Simulation summary

Crystal & System & Theory & Remark & Energy of the initial state relative to the neutral dangling bond alone, H2 in the gas and an electron at the conduction edge of Si0.25Ge0.75 [eV] & Energy of the transition state relative to the neutral dangling bond alone, H2 in the gas and an electron at the conduction edge of Si0.25Ge0.75 [eV] & Energy of the final state relative to the neutral dangling bond alone, H2 in the gas and an electron at the conduction edge of Si0.25Ge0.75 [eV] \\
\hline
near-interface Ge dangling-bond defect backed by one Ge and two Si at SiO2 on relaxed Si0.25Ge0.75(001) & 0.9 Å into the Si0.25Ge0.75 from interface 1, total charge -1, reaction: Ge-H + H in a bond of the channel → bare Ge + H2 & HSE06 hybrid DFT & one path at one site in one model; the bonds that change differ from those named; this method missed its lab check & -0.17 & 0.28 & -0.58 \\